First-principles data

According to ωB97X-D3(BJ), the TaI5···HN(CH3)2 reactant complex on the gas-phase protonolysis pathway to Ta(N(CH3)2)I4 + HI (spin multiplicity 1) has a H-I distance (bond that the reaction forms) of 2.92 Å and a H-I Mayer bond order (bond that the reaction forms) of 0.00.
At the HSE06 on r²SCAN geometries level, a Ga atom (bonded to 4 O at 1.81 to 1.86 Å) in a-InGaZnO (In:Ga:Zn = 1:2:1) (pristine, quenched model 5) (remark: such values missed their lab check; a learned potential made the glass) shows a quadrupole coupling C_Q of ⁷¹Ga of -11.0 MHz.
According to r²SCAN+rVV10, the reaction Ga(dmae)3* → Ga vacancy + Ga(dmae)3(g) (dmae = 2-dimethylaminoethoxide) at a top Ga atom (originally bonded to 3 F and 2 O) on β-Ga2O3(010) slab with a fluorinated surface holding 11.6 F per nm² (A = 1.37 nm² per surface cell) (remark: not checked against measurements; a state may be metastable; crowded by its periodic images; the surface is metastable, as it has a lower form) has a desorption energy of the etch product of 6.83 eV.
At the ωB97M-V/C-PCM//B3LYP-D4 level, the aqueous reaction of water with the GeO2 model cluster Ge(OH)3-OGe(OH)3 that breaks the Ge–O bond (extra explicit H2O: 2, medium: pure water, mechanism: associative) (remark: this method missed its lab check; in ωB97M-V/SMD it lies below a neighboring minimum, so is no barrier from that side) shows a Gibbs energy of the second transition state relative to the separated reactants (2 H transfers, 25 °C) of 56.2 kJ/mol and a Gibbs energy of the third transition state relative to the separated reactants (Ge-O breaks and 2 H transfers, 25 °C) of 63.9 kJ/mol.